Simulation summary

With PBEsol, we obtain for Ga substituting for Zn in Rb2ZnAsH (P21/m) (1 in 6) a net spin moment of the cell of 1 μB and a largest spin moment on one atom of 0.043 μB.
Calculations on a selenium substitutional on chlorine (Se_{Cl}) in Na₂CoF₂Cl₂ (C2/m, No. 12) (site fraction 1/8) with TASK yield a net spin moment of the cell of 13 μB and a largest spin moment on one atom of 2.826 μB.
With r2SCAN, we obtain for a nickel substitutional on cobalt (Ni_{Co}) (site 3 of 4) in CoPt (R3m, No. 160) (6.25% Ni doping) (remark: doubtful: differences from other cells or methods may come from unequal k-meshes, smearings or other settings) a net spin moment of the cell of 33.53 μB.
Calculations on a silicon substitutional on phosphorus (Si_{P}) (site 3 of 3) in Ga₄Al₃P₃Sb₄ (R3m, No. 160) (16.7% Si doping) with GAM (remark: doubtful) yield a net spin moment of the cell of 0.100 μB and a largest spin moment on one atom of 0.012 μB.
Calculations on Cd substituting for Tl in TlGeVCl6 (P312) (25% Cd) with N12 yield a net spin moment of the cell of 9.001 μB and a largest spin moment on one atom of 2.092 μB.
With r2SCAN, we obtain for a neutral native oxygen interstitial (Oᵢ) in Ca₃MnNiO₆ (R3̄c, No. 167) (44-atom host supercell) (remark: not the ground state) a net spin moment of the cell of 20 μB and a largest spin moment on one atom of 2.564 μB.
Calculations on a neutral Zn vacancy in Co3Zn (P-6m2) (36-atom cell) with r2SCAN (remark: doubtful) yield a net spin moment of the cell of 47.73 μB.
Calculations on a neutral vacant scandium site (Va_{Sc}) in ScTi₂VO₆ (R3, No. 146) (40-atom host supercell) with HSE03 yield a net spin moment of the cell of 13 μB and a largest spin moment on one atom of 2.478 μB.
With PBEsol, we obtain for a tellurium substitutional on aluminum (Te_{Al}) in chalcopyrite CuAlS₂ (site fraction 1/8) (remark: doubtful) a net spin moment of the cell of 0.311 μB and a largest spin moment on one atom of 0.066 μB.
With SCAN+rVV10, we obtain for a magnesium substitutional on germanium (Mg_{Ge}) in half-Heusler TiPtGe (F4̄3m, No. 216) (site fraction 1/8) a net spin moment of the cell of 2 μB and a largest spin moment on one atom of 0.584 μB.
Calculations on a bismuth substitutional on manganese (Bi_{Mn}) in Ca₂MnO₃ (P3̄m1, No. 164) (site fraction 1/4) with r2SCAN (remark: doubtful) yield a net spin moment of the cell of 14 μB.
With LDA, we obtain for a tellurium substitutional on selenium (Te_{Se}) (site 2 of 3) in La₃MnGaSe₇ (P6₃, No. 173) (site fraction 1/28) (remark: not the ground state) a net spin moment of the cell of 20 μB and a largest spin moment on one atom of 4.570 μB.